First-principles data

formula  symmetry  method  bulk elastic modulus [GPa]
normal spinel Mg2SnO4  Fd-3m  HSE06 hybrid DFT  160